Task: estimate the HSE06 on r2SCAN geometries result for an O atom (neighbours Ga at 1.81 Å (which has 4 O), Ga at 1.83 Å (4 O), Ga at 1.90 Å (3 O); 3.01 Å from the defect) at an O vacancy with one H 2.6 Å away (charge -1; as H on metal; the missing O was bonded to 4 Ga; the metals nearest to the vacant site are Ga at 1.5 Å, Ga at 1.8 Å, Ga at 2.3 Å, Ga at 2.3 Å and Ga at 3.3 Å) in amorphous Ga2O3 (remark: such values missed their lab check; a learned potential made the glass; metals trap two of the electrons).
Answer: oxygen-17 quadrupolar coupling C_Q 5.94 MHz and quadrupolar asymmetry 0.19

Q: What does harmonic transition-state theory on optB88-vdW//rev-vdW-DF2 give for the reaction Al(CH3CH(CH2)CH3)3* → Al(CH3CH(CH2)CH3)2* + CH3CH(CH2)CH3* on Al-terminated θ-CuAl2(001) precovered with 1.6 acac per nm² (1.83 nm² cell, acac: acetylacetonate) (remark: the same calculation in rev-vdW-DF2 missed its lab check on clean surfaces' barriers; any barrier to entering the layer is left out; only an estimate, as no saddle converged; may be too fast, as any rise to the separated fragments isn't counted)?
A: The log10 of the reactive sticking probability at 300 °C, assuming no blocking by the layer is -0.7.

Task: estimate the r2SCAN molecular dynamics result for the recoil ejection of ZnCl from the surface of amorphous InGaZnO4 bearing OH, reconstructed and then loaded with 3.4 HCl per square nanometre (kick along the outward normal to the group ZnCl as a whole, which has 2 Zn-O bonds to the surface and whose Zn lies 1.08 Å below the highest atom, 1.16 nm² cell at 0 K, one trajectory after a recoil of 5.227 eV, the departing fragment being the kicked atoms with any ligands that hung on them, less any that have broken away) (remark: may be off, as the trajectory didn't conserve energy well; a learned potential made the glass).
Answer: sum of the atomic-sphere magnetic moments of the departing fragment at 16.3 fs 0.00 Bohr magnetons, sum of the atomic-sphere magnetic moments of the departing fragment at 34.3 fs 0.00 Bohr magnetons, sum of the atomic-sphere magnetic moments of the departing fragment at 56.8 fs 0.00 Bohr magnetons, sum of the atomic-sphere magnetic moments of the departing fragment at 85.3 fs 0.00 Bohr magnetons, sum of the atomic-sphere magnetic moments of the departing fragment at 121.3 fs 0.00 Bohr magnetons and sum of the atomic-sphere magnetic moments of the departing fragment at 167.8 fs 0.00 Bohr magnetons

Task: estimate the ωB97X-D3(BJ) result for the reactant complex of the gas-phase abstraction Ti(CH3CH(CH3)O)4 + H → Ti(CH3CH(CH2)O)(CH3CH(CH3)O)3 + H2 (doublet).
Answer: C–H distance (bond broken in the reaction) 1.10 Å, MBO of the C–H bond that breaks in the reaction 0.97, H–H distance (bond formed in the reaction) 2.98 Å and bond order (Mayer) of the H-H bond created by the reaction 0.00

Q: What does GGA-PBEsol give for wurtzite AlN co-doped with Be (8.33% of cation sites) and Ti (8.33% of cation sites) (stress-free, one quasi-random Al40Be4Ti4N48 cell, uniform polarization reversal through the layered hexagonal structure) (remark: the same calculation in r2SCAN+rVV10 missed its lab check; real films switch at far lower fields)?
A: The intrinsic coercive field from max. dE/dP along the path, forward switching is 17.9 MV/cm and the backward-switching intrinsic Ec, from the steepest gradient of the energy–polarization path is 17.7 MV/cm.

Task: estimate the HSE result for the Mg–Si complex (MgSi–SiC) in 4H-silicon carbide (4H polytype, charge +3, spin 1/2, on the quasi-cubic site of C and the quasi-cubic site of Si, about Cs symmetry, nucleus: Si with 4 C at 1.86 to 1.89 Å, 2.86 Å from the atom with the most spin, mean of 3 alike) (remark: the isotropic part lacks core polarization).
Answer: ²⁹Si a_iso -21.0 MHz and anisotropic part b of the silicon-29 hyperfine interaction (where A∥ = a + 2b) -2.04 MHz

Q: What does r2SCAN ΔSCF on r2SCAN+rVV10 geometries give for a surface Hf atom (bonded to 3 O, 4 F and H; 2.2 Å below the adsorbate-free surface's top heavy atom) beside intact adsorbed Si2H6 on F-terminated m-HfO2(-111) (18.3 F nm⁻²) (coverage 0.76 per nm²) (remark: its lab check passed, but had no case like this; the surface is metastable, as it has a lower form; less sure, as electrons probably drifted into a level that the hole pulls down; less sure for a transition metal in a compound)?
A: The binding energy offset of the hafnium 4f7/2 photoemission peak from the substrate's own peak is 0.94 eV and the screening component of the substrate-referenced hafnium 4f7/2 binding-energy shift is 0.18 eV.

Q: What does r2SCAN+rVV10 give for substitutional Co on the Mg site (CoMg) in Mg3CdTe4 (P-43m) (an ordered alloy)?
A: The nearest-neighbour distance dNN of Co (neighbour: Te), charge +1 is 2.58 Å, the off-center displacement of Co (charge state +1) is 0.01 Å, the nearest-neighbour distance dNN of Co (neighbour: Te), charge 0 is 2.62 Å, the off-center displacement of Co (charge state 0) is 0.01 Å, the nearest-neighbour distance dNN of Co (neighbour: Te), charge -1 is 2.60 Å and the off-center displacement of Co (charge state -1) is 0.14 Å.

Q: What does harmonic transition-state theory on r2SCAN+rVV10//rev-vdW-DF2 give for CH2C(O)CHC(O)O* + O* → CHC(O)CHC(O)O* + OH* on Pt(111) (remark: the same calculation in rev-vdW-DF2 missed its lab check on barriers)?
A: The log10 of the site-normalized forward rate constant in s⁻¹ at unit coverages, 200 °C is -3.7, the log10 of the site-normalized forward rate constant in s⁻¹ at unit coverages, 300 °C is -0.8, the log10 of the site-normalized forward rate constant in s⁻¹ at unit coverages, 400 °C is 1.3 and the log₁₀(k_−1/s⁻¹), reverse step, per site with θ = 1 for each reacting adsorbate, T = 300 °C is 1.7.

Task: estimate the ωB97M-V with measured sublimation enthalpies and rev-vdW-DF2's formation energy of the solid result for the reaction 2 Co(acac)3(g) + 11 SiCl4(g) → Co2Si(s) + 10 SiCl2(g) + 9 C2H2(g) + 12 CO(g) + 24 HCl(g) (acac: acetylacetonate) (remark: this method missed its lab check).
Answer: reaction enthalpy ΔH at T = 298 K 65.01 eV

Q: What does HSE06 ΔSCF on r2SCAN+rVV10 geometries give for a surface O atom (bonded to H and Ta, and to Ti of the adsorbate; 1.1 Å below the adsorbate-free surface's top heavy atom) beside the adsorbed product of the step O-Ti(NMe2)3* + H2O → O-Ti(NMe2)2(OH)* + HNMe2 (earlier: Ti(NMe2)4 binds at O-H and loses NMe2 as HNMe2) on OH-terminated amorphous Ta2O5 (4.7 OH nm⁻²) (coverage 0.79 per nm²) (remark: its lab check passed, but had no case like this; one small patch, and a learned potential made the glass; the surface is metastable, as it has a lower form; the product may have lower forms)?
A: The O 1s core-level binding energy (CLBE, from the surface's pre-adsorption vacuum level, aligned to one measured peak) is 536.45 eV and the binding energy offset of the oxygen 1s photoemission peak from the substrate's own peak is 1.13 eV.

Task: estimate the HSE result for the vacancy–H complex (V_O–H_i) in θ-alumina (C2/m) (charge 0, spin 1/2, on the O site with 3 Al at a mean 1.79 Å, about Cs symmetry, nucleus: H with 3 Al at 1.72 to 1.93 Å, part of the defect, 1.91 Å from the atom with the most spin) (remark: this charge is never the stable one).
Answer: isotropic hyperfine constant a of the ¹H nucleus 141 MHz, axial component b of the ¹H hyperfine tensor (with A∥ = a + 2b) 18.5 MHz, ∫(ρ↑ − ρ↓) dV over the atom's Voronoi cell 0.194 electrons, s-projected spin magnetization within the atom's PAW sphere 0.036 electrons and p-projected spin magnetization within the atom's PAW sphere 0.008 electrons

Q: What does transition-state theory on r2SCAN+rVV10 give for the reaction SiH3Cl(g) → SiH2Cl* + H* (dissociative adsorption) at neighbouring atoms of two dimers in one row (bare Ge and bare Ge) on clean Si(001)-2×1 (2.36 nm² cell) (remark: this method missed its lab check on barriers; a state with two lone dangling bonds may have a lower, spin-polarized form)?
A: The log10[k(400 °C)/s⁻¹], starting from the adsorbed state is 7.7 and the log10[k(600 °C)/s⁻¹], starting from the adsorbed state is 8.5.

Q: What does GGA-PBEsol give for polar orthorhombic (Pca21) HfO2 with N on 1.56% of the anion sites and F on 1.56% of the anion sites (stress-free, Hf32O62NF cell, lowest unconstrained path found for polarization reversal in 32 formula units) (remark: not checked against measurements)?
A: The switching barrier Eb is 57.6 meV per formula unit.

Task: estimate the r2SCAN ΔSCF on r2SCAN+rVV10 geometries result for an N atom (bonded to 2 H and N, and to Cu of the surface) of intact adsorbed tBuNHNH2 on pristine Cu(111) (coverage 1.14 per nm²) (remark: not checked against measurements).
Answer: core-level N 1s binding-energy shift (relative to N bonded to 2 H and N in gaseous tBuNHNH2, after adding the adsorbate-free surface's work function) 0.25 eV, initial-state part of the N 1s shift (relative to N bonded to 2 H and N in gaseous tBuNHNH2, after adding the adsorbate-free surface's work function) 3.18 eV and final-state (screening) part of the N 1s shift (relative to N bonded to 2 H and N in gaseous tBuNHNH2, after adding the adsorbate-free surface's work function) -2.93 eV

Task: estimate the rev-vdW-DF2 result for an ordered monolayer of the aminosilane C12H29NSi (O-H* + R-SiMe2(NMe2) → O-SiMe2R* + HNMe2, R = octyl) on hydroxylated wurtzite ZnO(0001), with 5.6 bridging OH per nm² (2.22 molecules per nm², 2 per cell) (remark: the polar slab has an unscreened field).
Answer: no. of gauche bonds in tails 0 per cell, average number of bonds anchoring the adsorbate to the surface 1 per molecule and bond length ⟨r(Si_mol–O_surf)⟩ 1.65 Å

Q: What does harmonic transition-state theory on RPBE//rev-vdW-DF2 give for the Ir(acac)(CO)2* → Ir(acac)(CO)* + CO* step on iridium (111) bearing 11.2 Al per nm² (1.61 nm² cell, acac: acetylacetonate) (remark: the surface itself rearranges; a bond is so stretched that an adsorbate may be little more than its pieces; the layer rearranges into a higher form than its reference, and a lower one may exist; it may split as it lands; the search may have missed a lower arrangement of the layer; a lower path, on which other bonds change too, may exist; DFT didn't follow the whole path; may be too fast, as any rise to the separated fragments isn't counted)?
A: The decadic logarithm of the forward rate coefficient in s⁻¹ at 200 °C is 6.6, the decadic logarithm of the forward rate coefficient in s⁻¹ at 300 °C is 7.7 and the decadic logarithm of the forward rate coefficient in s⁻¹ at 400 °C is 8.5.

Q: What does r2SCAN+rVV10 on rev-vdW-DF2 geometries give for an ordered monolayer of the phosphonic acid C12H27O3P (R-PO(OH)2 → RPO3H* + ½ H2, R = dodecyl) on bare Ni(111) (4.81 molecules per nm², 1 per cell) (remark: this kind of calculation missed its lab check; such changes were mostly too negative)?
A: The WF shift vs. uncoated substrate is -1.18 eV.

Q: What does HSE06-D3(BJ)//r2SCAN+rVV10 give for the etch step (*Ge)GeBr3 + HBr(g) → *GeH + GeBr4(g) (HBr breaking the last Ge-Ge back bond; once the site has reacted with 2 HBr) on dimerized Ge(100)-(2×1) with one terminal Ge-Br bond per dimer atom (1.28 nm² cell) (remark: not checked against measurements; includes the strain of a crowded layer)?
A: The E_ads of the reactant (negative if bound) is -0.23 eV.

Task: estimate the RPBE result for the Ge atom at the [1-210]-axis symmetric tilt grain boundary on the (10-13) plane of hcp Ru (one solute atom per 0.67 nm²) (remark: the same calculation in r2SCAN missed its lab check).
Answer: E_seg,min (from a bulk Ru substitutional site, negative if bound) -0.71 eV

Task: estimate the r2SCAN on HSE06 geometries result for the Fe–P complex (FeGa–PN) in hexagonal gallium nitride (charge 0, spin 5/2, about C3v symmetry, nucleus: N with 3 Ga at 1.94 Å and 1 Fe at 1.95 Å, 1.95 Å from the atom with the most spin, mean of 3 alike).
Answer: e²Qq/h (¹⁴N) -1.15 MHz and ∫(ρ↑ − ρ↓) dV over the atom's Voronoi cell 0.184 electrons

Task: estimate the HSE06 ΔSCF result for a Si atom (bonded to 4 O at 1.66 to 1.79 Å and 1 N at 1.71 Å; bonded to the added O; 0.2 Å into the amorphous SiO2 from the interface) at interstitial O (charge -2; 0.8 Å into the amorphous SiO2 from the interface) in a stack of SiO2/Si3N4 interface (remark: atoms' shifts narrowly missed their lab check; one small model of the interface; atoms move off their sites; the frozen core made Si's shifts 12% too large in test molecules).
Answer: ΔEB(Si 2p) relative to the same atom in the defect-free system -2.07 eV

Task: estimate the RPBE//rev-vdW-DF2 result for NiHCl* + H* → NiCl* + H2* on Al-terminated Ni2Al3(10-11) (remark: the saddle is only one stage's, and another may be higher; DFT didn't follow the whole path).
Answer: activation barrier from reactants adsorbed at infinite separation 0.84 eV

Q: What does r²SCAN give for a free-standing (0001) slab, 1.48 nm thick, of VSi2 (vanadium disilicide) (P6_222) (7 atomic layers) (remark: this method missed its lab check on elements' work functions; magnetic here, unlike the bulk, perhaps spuriously)?
A: The WF is 4.07 eV.